Calculated properties

When BeSe in P4/nmm, #129 is calculated with r2SCAN+rVV10, the computed Eg^dir is 3.144 eV. Measurements on BeSe (zincblende, F-43m) find a smallest direct gap of 5.5 eV (direct gap at zone centre).